LDA gives the (001) surface plane of titanium aluminum oxide (Ti$_{2}$AlO$_{5}$) in Cmcm (4.8 Å thick) a WF of 3.56 eV. PBEsol predicts that Sn2Ni4SeS5 in Cm has a longitudinal wave velocity of the polycrystalline aggregate of 4.343 km/s, a transverse sound velocity v$_{t}$ of the polycrystalline aggregate of 2.283 km/s and a Debye temperature derived from elastic moduli of 297.5 K. rMS-RPBEl gives a freestanding sheet of platinum nickel sulfide (PtNiS$_{4}$) in P2/m (2 layers thick) an electron affinity of 5.30 eV. PBEsol predicts that a $\mathrm{Pb_{Sn}}$ center in chalcopyrite SnCdAs$_{2}$ (substituted fraction x = 1/8) has a computed energy separation between the highest filled and lowest empty states of 0.000 eV. SOGGA predicts that the (101) surface plane of copper aluminum selenide (CuAl$_{2}$Se$_{4}$) in I$\bar{4}$2m (19.1 Å thick) has a WF of 5.69 eV. PBEsol gives a neutral $\mathrm{Bi_{i}}$ center in intermetallic CoCuSnBi in P3m1 (36-site supercell) an average DOS within approximately ±0.4 eV of the Fermi level of 0.596 states/eV per atom. r²SCAN gives the (11$\bar{2}$0) surface plane of nickel copper antimonide (NiCuSb$_{2}$) in P$\bar{3}$m1 (4.0 Å thick) a γ$_{surf}$ of 0.74 J/m2. MS1 predicts that Sc substituting for La in LaCuO3 in R-3c (1 in 8) (remark: doubtful: it includes the strain energy of another functional's geometry) has a substitution energy of 1.21 eV.